Q: What does DFT-r2SCAN give for the (100) facet of KBiP₂S₆ (P2₁, No. 4) (S termination above S)?
A: The surface energy is 0.16 J/m2.

Q: What does DFT-r2SCAN give for the (101̄1) facet of covellite CuS (CuS termination above Cu)?
A: The surface energy is 0.66 J/m2.

Task: estimate the DFT-r2SCAN result for the (101̄) facet of double perovskite LiLa₂SbO₆ (O termination above O and O).
Answer: surface energy 1.31 J/m2

Task: estimate the DFT-r2SCAN result for the (001) facet of strontium iridium nitride (Sr₂IrN₂) (I4/mmm, No. 139) (SrN termination above Ir).
Answer: surface energy 0.75 J/m2

Q: What does DFT-r2SCAN give for the (221) facet of Zn₅Al₃ intermetallic (Cmmm, No. 65) (Zn₅Al₃ termination above Zn₅Al₃)?
A: The surface energy is 0.66 J/m2.

Task: estimate the DFT-r2SCAN result for the (010) facet of sodium gallium hydride (NaGaH₄) (Cmcm, No. 63) (2 H termination above NaGa).
Answer: surface energy 0.13 J/m2

Task: estimate the DFT-r2SCAN result for the (010) facet of lanthanum tin sulfide (La₂SnS₅) (Pbam, No. 55) (a half layer of SnS termination above S).
Answer: surface energy 0.71 J/m2

Task: estimate the DFT-r2SCAN result for the (100) facet of α-YSF (P4/nmm, No. 129) (YSF termination above YSF).
Answer: surface energy 0.90 J/m2

Q: What does DFT-r2SCAN give for the (100) facet of C15 GdAl₂ (a half layer of Al termination above Gd)?
A: The surface energy is 1.45 J/m2.

Task: estimate the DFT-r2SCAN result for the (001) surface of MoAl3 (C2/m) (ending in Al over Al and Mo).
Answer: surface energy 2.15 J/m2

Task: estimate the DFT-r2SCAN result for the (111̄) facet of MgTeO₄ (P2/c, No. 13) (O termination above O and O).
Answer: surface energy 0.97 J/m2

Task: estimate the DFT-r2SCAN result for the (010) facet of bowieite (Rh₂S₃) (S termination above 2 S).
Answer: surface energy 1.25 J/m2

Q: What does DFT-r2SCAN give for the (001) facet of ErCd₃ intermetallic (Cmcm, No. 63) (ErCd₃ termination above ErCd₃)?
A: The surface energy is 0.93 J/m2.

Task: estimate the DFT-r2SCAN result for the (110) facet of C11b MoSi₂ (MoSi₂ termination above MoSi₂).
Answer: surface energy 2.30 J/m2

Q: What does DFT-r2SCAN give for the (101̄0) facet of ζ′-Ag₂Ga (Ag termination above Ga, Ag and Ag₂Ga)?
A: The surface energy is 0.87 J/m2.

Q: What does DFT-r2SCAN give for the (110) facet of Cr₃Ir intermetallic (Pm3̄n, No. 223) (a half layer of Cr termination above Cr and Ir)?
A: The surface energy is 2.44 J/m2.

Q: What does DFT-r2SCAN give for the (100) facet of Li₂Sr₃ intermetallic (P4₂/mnm, No. 136) (a half layer of Sr termination above 2 Li)?
A: The surface energy is 0.43 J/m2.

Q: What does DFT-r2SCAN give for the (101) facet of Cu₂HgSiSe₄ (I4̄2m, No. 121) (a half layer of Hg termination above Se)?
A: The surface energy is 0.41 J/m2.

Q: What does DFT-r2SCAN give for the (011̄2) facet of barium yttrium tungsten oxide (Ba₆Y₂W₃O₁₈) (R3̄m, No. 166) (Y termination above BaO)?
A: The surface energy is 1.27 J/m2.

Q: What does r²SCAN+rVV10 give for the (11̄0) facet of C₂₀H₂₈N₄NiO₁₄ (P1̄, No. 2) (H termination above H₂N (out of CH₄ON), 2 C (out of C₄H), C₂H (out of C₄H), CH₂O (out of CH₄ON), HO and N)?
A: The surface energy is 0.25 J/m2.

Q: What does r²SCAN+rVV10 give for the (201) facet of monoclinic As₂Te₃ (Te termination above Te and As)?
A: The surface energy is 0.22 J/m2.

Q: What does DFT-r2SCAN give for the (110) facet of calcium nickel germanide (CaNiGe₂) (Cmcm, No. 63) (Ca termination above Ge)?
A: The surface energy is 0.94 J/m2.

Task: estimate the DFT-r2SCAN result for the (110) facet of PdF2-type MgF₂ (F termination above Mg₂F₂).
Answer: surface energy 0.91 J/m2

Task: estimate the DFT-r2SCAN result for the (101̄0) facet of Zr₂N₂S (P6₃/mmc, No. 194) (a half layer of S termination above ZrN).
Answer: surface energy 1.27 J/m2